Computed values

LiSrCrF6 [P312], neutral interstitial hydrogen atom, 27-atom host supercell, chemical potentials taken from the elemental phases by DFT (r2SCAN) -> formation energy 2.3 eV
Pd6CuIn5 [C2/m], neutral copper-on-indium antisite defect (site 1 of 3), 24-atom host supercell, chemical potentials taken from the elemental phases by hybrid DFT (HSE06) (remark: doubtful: it includes the strain energy of another functional's geometry) -> formation energy 0.9 eV
Sr2ZrAlO6 [Fm-3m], neutral strontium-on-zirconium antisite defect, 40-atom host supercell, chemical potentials taken from the elemental phases by DFT (r2SCAN) -> formation energy 10.1 eV
Cs2MoCl4I2 [I4/mmm], neutral chlorine-site vacancy, 36-atom host supercell, chemical potentials taken from the elemental phases by DFT (PBEsol) -> formation energy 1.9 eV
TaMoCuAl8 [Cm], neutral Al vacancy (next to 8 Al, 2 Mo and 2 Ta), 33-atom cell, from the pure elements by optB88-vdW (remark: doubtful: it includes the strain energy of another functional's geometry) -> formation energy 1.6 eV
TiNb2 [I4/mmm], neutral niobium-on-titanium antisite defect, niobium-rich, 27 atoms/cell by hybrid DFT (HSE06) (remark: doubtful: it includes the strain energy of another functional's geometry) -> formation energy 0.0 eV
IrCu2Al4 [Cmmm], neutral copper-site vacancy, 28-atom host supercell, chemical potentials taken from the elemental phases by hybrid DFT (HSE06) (remark: doubtful: it includes the strain energy of another functional's geometry) -> formation energy 0.9 eV
MgZr2N [R3m], neutral magnesium-site vacancy, 28-atom host supercell, chemical potentials taken from the elemental phases by SevenNet-l3i5 (machine-learned potential) -> formation energy 1.2 eV
Sr2CuO2Cl2 [I4/mmm], neutral Cl vacancy, 35-atom cell, from the pure elements by DFT (PBEsol) -> formation energy 2.7 eV
NbVC [C2/m], neutral vanadium-on-niobium antisite defect, 36-atom host supercell, chemical potentials taken from the elemental phases by r²SCAN+SOC (remark: doubtful: it includes the strain energy of another functional's geometry) -> formation energy 0.0 eV
Zr2CoNi9 [P4/mmm], neutral nickel-site vacancy (site 1 of 4), 48-atom host supercell, chemical potentials taken from the elemental phases by DFT (r2SCAN) -> formation energy 1.8 eV
BaZn2GaP [I4mm], neutral phosphorus-site vacancy, 25-atom host supercell, chemical potentials taken from the elemental phases by OFR2 (remark: doubtful: it includes the strain energy of another functional's geometry) -> formation energy 2.1 eV
Mg2PbSnS4 [P2/m], neutral Mg vacancy (site 2 of 2), 32-atom cell, from the pure elements by DFT (PBEsol) -> formation energy 2.9 eV
Ag2CuPTe4 [I-4], neutral Kr interstitial, 32-atom cell, from the pure elements by hybrid DFT (HSE06) (remark: doubtful: it includes the strain energy of another functional's geometry) -> formation energy 2.3 eV
Co4AsSb3 [Pmm2], neutral antimony-site vacancy (site 3 of 3), 32-atom host supercell, chemical potentials taken from the elemental phases by DFT (PBEsol) -> formation energy 3.0 eV
Ga2BAs3 [I-4m2], neutral arsenic-on-boron antisite defect, 54-atom host supercell, chemical potentials taken from the elemental phases by DFT (LDA) (remark: doubtful: it includes the strain energy of another functional's geometry) -> formation energy -0.1 eV
Mg4Pt2PdAg [R-3m], neutral Pd vacancy, 32-atom cell, from the pure elements by r²SCAN+SOC (remark: doubtful: it includes the strain energy of another functional's geometry) -> formation energy 1.2 eV
Nb3Sb [Pm-3n], neutral Sb-on-Nb antisite, 32-atom cell, Sb-rich by DFT (PBEsol) -> formation energy 1.6 eV
Ti4TaGe3 [I4/mcm], neutral germanium-site vacancy (next to 2 Ta and 8 Ti), 32-atom host supercell, chemical potentials taken from the elemental phases by PET-OMAD-S (machine-learned potential) -> formation energy 3.7 eV
TiNb2V3N6 [P1], neutral vanadium-site vacancy (site 3 of 3), 36-atom host supercell, chemical potentials taken from the elemental phases by DFT (PBEsol) -> formation energy 1.1 eV
Mg4GaSn3 [P4/mmm], neutral Sn vacancy (site 1 of 2), 32-atom cell, from the pure elements by DFT (r2SCAN) (remark: doubtful) -> formation energy 0.2 eV
LaPdAl11 [P-1], neutral O interstitial, 26-atom cell, from the pure elements by OFR2 (remark: doubtful: it includes the strain energy of another functional's geometry) -> formation energy -3.9 eV
K2ScSbTe4 [P2/m], neutral Sb vacancy, 32-atom cell, from the pure elements by DFT (r2SCAN) -> formation energy 2.7 eV
Ti3Ta2NbRu6 [I4mm], neutral Ta-on-Ti antisite (site 2 of 3), 24-atom cell, from the pure elements by hybrid DFT (HSE06) (remark: doubtful: it includes the strain energy of another functional's geometry) -> formation energy 1.3 eV
V2RhPt [Cmmm], neutral Pt-on-Rh antisite, 32-atom cell, from the pure elements by optPBE-vdW (remark: doubtful: it includes the strain energy of another functional's geometry) -> formation energy -0.3 eV
MgLa2Pd3As4 [P-4m2], neutral lanthanum-site vacancy, 40-atom host supercell, chemical potentials taken from the elemental phases by r²SCAN+SOC (remark: doubtful: it includes the strain energy of another functional's geometry) -> formation energy 3.9 eV
CaLa2Pt2 [P4/mbm], neutral platinum-site vacancy, 30-atom host supercell, chemical potentials taken from the elemental phases by DFT (PBEsol) -> formation energy 2.4 eV
Rb2Ag2ZrSe2Te2 [C2], neutral selenium-site vacancy, 36-atom host supercell, chemical potentials taken from the elemental phases by DFT (LDA) (remark: doubtful: it includes the strain energy of another functional's geometry) -> formation energy 3.4 eV
La4SSe5 [Immm], neutral La vacancy (next to 6 Se), 30-atom cell, from the pure elements by DFT (LDA) (remark: doubtful: it includes the strain energy of another functional's geometry) -> formation energy 8.6 eV
Ta6W5Mo [Immm], neutral tantalum-site vacancy (next to 1 Mo and 7 W), 24-atom host supercell, chemical potentials taken from the elemental phases by PET-OMAD-S (machine-learned potential) (remark: doubtful: the cell isn't fully relaxed) -> formation energy 4.8 eV
TiTaCo2 [P4/mmm], neutral tantalum-site vacancy, 32-atom host supercell, chemical potentials taken from the elemental phases by DFT (PBEsol) -> formation energy 3.0 eV
ZnCrPO5 [P-1], neutral interstitial lithium atom, 32-atom host supercell, chemical potentials taken from the elemental phases by DFT (r2SCAN) (remark: doubtful) -> formation energy -1.1 eV